{"compound": "m-HfO2", "method": "GGA-PBEsol", "mean electronic relative permittivity": 4.949, "long-wavelength refractive index (mean over directions)": 2.225, "measured": "HfO2 (monoclinic, P21/c): refractive index 1.89 (film, at 630 nm, sputtered 180 min, 780 nm thick, spectrophotometry); HfO2 (phase not stated): electronic permittivity 4 (refractive index squared)"}
{"compound": "orthorhombic KNa3C4N4", "space_group": "#42", "method": "r²SCAN", "mean electronic relative permittivity": 2.154, "long-wavelength refractive index (mean over directions)": 1.468}
{"compound": "Zn2GeSiSbP3", "space_group": "P1", "system": "on the lattice of Zn2SnSiSbP3", "method": "GGA-PBEsol", "remark": "doubtful", "mean electronic relative permittivity": 14.60, "long-wavelength refractive index (mean over directions)": 3.821}
{"compound": "tetragonal LiMg2GaS4", "space_group": "#121", "method": "SG4", "mean electronic relative permittivity": 4.476, "long-wavelength refractive index (mean over directions)": 2.116, "birefringence (extraordinary less ordinary index)": 0.037}
{"compound": "monoclinic KRbMgZn2Se4", "space_group": "#8", "method": "r²SCAN", "mean electronic relative permittivity": 4.717, "long-wavelength refractive index (mean over directions)": 2.172}
{"compound": "MgZn5S2Te4", "space_group": "Cm", "method": "GGA-PBEsol", "remark": "doubtful", "mean electronic relative permittivity": 7.654, "long-wavelength refractive index (mean over directions)": 2.767}
{"compound": "rhombohedral CdZn3Ge2O8", "space_group": "#166", "method": "GGA-PBEsol", "remark": "doubtful", "mean electronic relative permittivity": 4.833, "long-wavelength refractive index (mean over directions)": 2.198}
{"compound": "monoclinic H2Ba2SOI2", "space_group": "#8", "method": "r²SCAN", "mean electronic relative permittivity": 3.772, "long-wavelength refractive index (mean over directions)": 1.942}
{"compound": "rhombohedral MgZn3Ge2O8", "space_group": "#166", "method": "GGA-PBEsol", "mean electronic relative permittivity": 4.356, "long-wavelength refractive index (mean over directions)": 2.087, "birefringence (extraordinary less ordinary index)": 0.028}
{"compound": "monoclinic SrSnTe2", "space_group": "#8", "method": "GGA-PBEsol", "remark": "doubtful", "mean electronic relative permittivity": 17.91, "long-wavelength refractive index (mean over directions)": 4.232}
{"compound": "tetragonal Rb2ZnSnTe4", "space_group": "#121", "method": "r²SCAN", "mean electronic relative permittivity": 6.415, "long-wavelength refractive index (mean over directions)": 2.533}
{"compound": "orthorhombic Y2ScInN4", "space_group": "#65", "system": "+2.4% (001) biaxial strain", "method": "r²SCAN", "remark": "doubtful", "mean electronic relative permittivity": 8.774, "long-wavelength refractive index (mean over directions)": 2.962}